First-principles data

Within HSE06, as a correction to r2SCAN+rVV10, the (201) surface of SrTaO2N (space group P4/mmm) (remark: about 0.5 eV more on a face of like energy) is found to have a HSE06-calculated ionization energy (IE) of 4.95 eV and an EA (HSE06, most stable surface) of 3.33 eV.
Within HSE06, as a correction to r2SCAN+rVV10, the (100) surface of CrAsO4 (space group Pnma) (remark: about 1.4 eV more on a face of like energy; a learned potential puts a cut that couldn't be used 0.24 J/m² lower) is found to have a HSE06-calculated ionization energy (IE) of 7.16 eV and an EA (HSE06, most stable surface) of 2.85 eV.
Within HSE06, as a correction to r2SCAN+rVV10, the (110) surface of Zn3BeTe4 (space group P-43m) is found to have a HSE06-calculated ionization energy (IE) of 5.64 eV and a HSE06 electron affinity of 2.86 eV.
the GeLi₂PbS₄(101) surface (space group #121) was studied in HSE06, as a correction to r2SCAN+rVV10, where its HSE06-calculated ionization energy (IE) equals 5.82 eV and its EA (HSE06, most stable surface) equals 2.76 eV.
the Ga₇InSb₈(110) surface (space group #216) was studied in HSE06, as a correction to r2SCAN+rVV10, where its HSE06-calculated ionization energy (IE) equals 4.74 eV and its EA (HSE06, most stable surface) equals 3.93 eV.
The (010) surface of orthorhombic CaHfO3 (space group Pnma) was studied in HSE06, as a correction to r2SCAN+rVV10 (remark: from the mean of two faces 1.5 eV apart; about 1.2 eV more on a face of like energy), where its HSE06-calculated ionization energy (IE) equals 6.31 eV and its EA (HSE06, most stable surface) equals 0.15 eV.
the HgMg₂Te₃(100) surface (space group #36) was studied in HSE06, as a correction to r2SCAN+rVV10, where its HSE06-calculated ionization energy (IE) equals 6.01 eV and its EA (HSE06, most stable surface) equals 3.82 eV.
the Bi₄Fe₃MnO₁₂(120) surface (space group #1) was studied in HSE06, as a correction to r2SCAN+rVV10 (remark: from the mean of two unlike faces), where its HSE06-calculated ionization energy (IE) equals 6.28 eV and its HSE06 electron affinity equals 3.67 eV.
Within HSE06, as a correction to r2SCAN+rVV10, the perovskite CaS₃Zr(010) surface (remark: from the mean of two faces 1.5 eV apart; about 0.9 eV more on a face of like energy) is found to have a HSE06-calculated ionization energy (IE) of 6.00 eV and a HSE06 electron affinity of 3.98 eV.
Within HSE06, as a correction to r2SCAN+rVV10, the stannite BeCu₂S₄Sn(001) surface is found to have a HSE06-calculated ionization energy (IE) of 5.22 eV and an EA (HSE06, most stable surface) of 4.05 eV.
the melilite-type Ba₂CdGe₂O₇(001) surface was studied in HSE06, as a correction to r2SCAN+rVV10 (remark: about 2.8 eV more on a face of like energy; a learned potential puts a cut that couldn't be used 0.10 J/m² lower), where its HSE06-calculated ionization energy (IE) equals 4.45 eV and its EA (HSE06, most stable surface) equals -0.21 eV.
Within HSE06, as a correction to r2SCAN+rVV10, the Cs₂S₃Sn(111̄) surface (space group #12) (remark: edges about 0.6 eV deeper on a face of like energy) is found to have a HSE06-calculated ionization energy (IE) of 5.28 eV and an EA (HSE06, most stable surface) of 1.77 eV.